DFT results

Q: What does MACE-MPA-0 (machine-learned potential) give for the (0 1 0) surface plane of Sc2NiAs [Amm2] (3.7 Å film)?
A: The specific surface energy is 1.3 J/m2.